Simulation summary

r2SCAN+rVV10 predicts that GaTiAsO6 (space group P321) has a density of 5.51 g/cm³, an energy above competing phases of -15 meV/atom and a cohesive energy of 5.40 eV/atom.
r2SCAN+rVV10 gives MgSi2Se5 (space group I-4m2) a formation energy of -0.6 eV/atom.
DFT-r2SCAN gives the (001) face of Ba2GeS4 (space group Pnma) a surface energy of 0.2 J/m2.
DFT-r2SCAN gives Sn4Si (space group C2/c) a theoretical band gap of 0.0 eV.
PBEsol+DMFT at 600 K with a fixed double counting predicts that Co2Ni (space group Cmcm) has a magnetic ions' share of the states at the poorer edge of the gap by DMFT, taken as 0 if there is no gap or a wide band sets it of 0.00 %.
r2SCAN+rVV10 predicts that AgCu2AsS4 (space group Pmn2_1) has a formation energy of -0.2 eV/atom.
r2SCAN+rVV10 gives Co2IrBi (space group P2_1/m) a volume of 17 Å³/atom.
isotropic Eliashberg theory in r2SCAN gives Zr2TiN2 (space group C2/m) a superconducting temperature by isotropic Eliashberg theory in r2SCAN of 0.1 K.
r2SCAN+rVV10 predicts that Cu2RuS3 (space group I4/mmm) has a formation energy of -0.1 eV/atom.
r2SCAN+rVV10 predicts that K2CuBi (space group Cmcm) has a bulk modulus of 19 GPa.
DFT-r2SCAN predicts that Li4NiCu22 (space group F-43m) has a density of 7.95 g/cm³, an energy above competing phases of 17 meV/atom, a cohesive energy of 3.58 eV/atom and a states at Fermi level of 0.33 per eV per atom.
DFT-r2SCAN gives Co3Si5 (space group P-3m1) a formation energy of -0.4 eV/atom.